crystal  symmetry  case  method  remark  result
La1 Li4 Rb1  P6/mmm, hexagonal  -2% uniaxial strain parallel to [0001]  r²SCAN+rVV10  -  volume 36.3 Å³ per atom
Mo3 S5 Ta1 Te3  Pm, monoclinic  under biaxial strain of -3.6% in the (001) plane  PBE+D3(BJ)  -  longest distance from Ta to its first shell of neighbours 2.385 Å; strain normal to the (001) plane 1.633 %
La1 Na1 O6 Pb2  I-42m, tetragonal  -  PBEsol  -  energy of formation -1.64 eV per atom
Co1 Cu1  P3m1, trigonal  under biaxial strain of +0.5% in the (0001) plane  PET-OMat-S (machine-learned potential)  -  energy relative to the unstrained cell 0.619 meV/atom; mean in-plane stress, positive in tension 1.719 GPa
Mg1 S2 Se2 Zn3  P3m1, trigonal  +2% uniaxial strain parallel to [1-100]  optB88-vdW  -  calculated smallest direct gap 1.717 eV
ZrSn3S4Se4  -  sheet  HSE06@PBE  doubtful  ionization potential 6.55 eV
Hf5 N6 Ti1  C2/m, monoclinic  -  r²SCAN  -  volume 11.2 Å³ per atom
rutile MnO2  -  under biaxial strain of +2.4% in the (001) plane  PBEsol  -  strain normal to the (001) plane -1.585 %